Task: estimate the r2SCAN+rVV10 result for SnPO3F (P21/c).
Answer: mean Sn Bader volume 24.1 Å^3, mean P Bader volume 2.7 Å^3, mean O Bader volume 15.0 Å^3 and mean F Bader volume 15.0 Å^3